C8H24Br3N4O4Pd in C2 | r2SCAN+rVV10 | density of states at the Fermi level 0.009 per eV per atom
AcPtAl2Ge in I4mm | DFT-r2SCAN | Ac 6d orbital occupancy per atom 2.3 | actinium 6d band centre (filled states only, Fermi level at zero) -3.03 eV | Ac 5f orbital occupancy per atom 0.5 | actinium 5f band centre (filled states only, Fermi level at zero) -3.25 eV | Pt 5d orbital occupancy per atom 9.0 | platinum 5d band centre (filled states only, Fermi level at zero) -4.09 eV
monoclinic F5GdRa in C2/c | DFT-r2SCAN | width of the fully spin-polarized energy window below the VBM 0.30 eV | spin splitting between the conduction band edges 1.00 eV
orthorhombic Br4Li2V in Cmmm | r2SCAN+U | m_e* 2.40 m₀